Computed values

HSE06 with spin-orbit coupling where it matters, averaged at 300 K run on TeSe4 [Cc] finished: average hole effective mass (HSE06) = 0.86 mₑ